Calculated properties

Q: What does DFT-LDA give for a sheet of InGaSSe?
A: The effective mass of electrons is 0.19 m_e.